cluster of 6 Ni atoms on adsorbate-free tetragonal W2N(001) isostructural with β-Mo2N | DFT-PBEsol (remark: the surface is metastable, as it has a lower form; the same calculation in r2SCAN+rVV10 missed its lab check; reactions weren't searched for, so a lower one may exist) | relative energy of the surface-bond-cleaving geometry versus the lowest-lying intact geometry -2.26 eV